When a free-standing (111) slab of polar orthorhombic (Pca21) ZrO<sub>2</sub> with 5 cation layers (bulk P along [001], H<sub>2</sub>O surface density of 3 per 46 Å² on each of the two faces) is calculated with PBEsol on r2SCAN+rVV10 geometries (remark: the same calculation in r2SCAN+rVV10 missed its lab check; includes the effect of the field from its faces' net charge), the reaction energy per H<sub>2</sub>O taken up by the bare film (negative if exothermic) is -1.233 eV.
We ran HSE06 on r2SCAN+rVV10 geometries on a free-standing (001) film of 6 cation layers cut from polar orthorhombic (Pca21) Hf0.5Zr0.5O2 (polar axis c, Hf and Zr in alternate planes, 1×2 cell, with 3 × (F⁻ added on the positive face and O replaced by F on the negative face) per 53 Å² cell) (remark: not checked against measurements; includes the effect of the field from its faces' net charge; it may have no barrier to the lower form; rough, as the bare film leaves this phase; only metastable) and found that its energy change ΔE on adding charges to the faces of the bare film by uptake of HF and loss of H<sub>2</sub>O (per pair, negative when favoured) is -2.194 eV.
We ran r2SCAN on r2SCAN+rVV10 geometries on a free-standing (011) slab of polar orthorhombic (Pca21) HfO<sub>2</sub> with 8 cation layers (bulk P along [001], H<sub>2</sub>O surface density of 5 per 37 Å² on each of the two faces) (remark: the same calculation in r2SCAN+rVV10 missed its lab check; includes the effect of the field from its faces' net charge; rough, as the bare film leaves this phase) and found that its reaction energy per H<sub>2</sub>O taken up by the bare film (negative if exothermic) is -0.971 eV.